Calculated properties

monoclinic TlSbS2 [C2/c]
functional: r²SCAN+rVV10
lowest optical phonon frequency at Γ: 21 cm^-1
highest Γ-point phonon frequency including LO–TO splitting: 340 cm^-1
mean infrared-active phonon frequency: 39 cm^-1